DFT results

WB<sub>2</sub>Se<sub>3</sub>S [No. 156] was studied in rev-vdW-DF2, where its mass density equals 6.41 g cm⁻³ and its energy above the convex hull of competing phases equals 21 meV per atom. Na<sub>2</sub>AgP [No. 63] was studied in r²SCAN, where its mass density equals 3.57 g cm⁻³ and its energy above the convex hull of competing phases equals -66 meV per atom. MnSiP [No. 64] was studied in r²SCAN, where its mass density equals 5.19 g cm⁻³, its energy above the convex hull of competing phases equals 146 meV per atom and its E<sub>coh</sub> equals 3.99 eV per atom. Within r²SCAN, K<sub>2</sub>Si<sub>2</sub>O<sub>5</sub> [No. 15] (spin polarization neglected) is found to have a mass density of 2.68 g cm⁻³ and an E<sub>coh</sub> of 5.45 eV per atom. Experimentally, K2Si2O5 (phase not stated) has a density of 2.456 g/cm³ (298 K). Within r²SCAN+D4, CuNbCl<sub>3</sub>F<sub>3</sub> [No. 146] is found to have a mass density of 3.06 g cm⁻³. Within r²SCAN+rVV10, MoTeO5 [Pc] (no spin) is found to have a mass density of 5.16 g cm⁻³ and an E<sub>coh</sub> of 4.86 eV per atom. Ba2HfTiO6 [Fm-3m] was studied in GGA-PBEsol, where its mass density equals 7.40 g cm⁻³. Within r²SCAN, LuGa2 [Imma] is found to have a mass density of 9.18 g cm⁻³, an energy above the convex hull of competing phases of -22 meV per atom, an E<sub>coh</sub> of 3.97 eV per atom and a DOS at E<sub>F</sub> of 0.43 per eV per atom. Within r²SCAN, Ta3TeSe5 [P3m1] is found to have a mass density of 8.18 g cm⁻³, an energy above the convex hull of competing phases of 40 meV per atom, an E<sub>coh</sub> of 5.12 eV per atom and a DOS at E<sub>F</sub> of 0.63 per eV per atom. LiZr2In3 [P4/mmm] was studied in GGA-PBE, where its mass density equals 7.06 g cm⁻³, its energy above the convex hull of competing phases equals -3 meV per atom, its E<sub>coh</sub> equals 3.81 eV per atom and its DOS at E<sub>F</sub> equals 0.51 per eV per atom. Within r²SCAN+rVV10, Ba<sub>3</sub>Au<sub>2</sub>F<sub>4</sub> [No. 139] is found to have a mass density of 7.21 g cm⁻³, an energy above the convex hull of competing phases of 76 meV per atom and an E<sub>coh</sub> of 4.95 eV per atom. Within r²SCAN, Ag<sub>2</sub>Al [No. 62] is found to have a mass density of 8.14 g cm⁻³, an energy above the convex hull of competing phases of 7 meV per atom, an E<sub>coh</sub> of 3.16 eV per atom and a DOS at E<sub>F</sub> of 0.27 per eV per atom. In the lab, Ag2Al (Mg type (hP2), P63/mmc) shows a density of 8.12 g/cm³.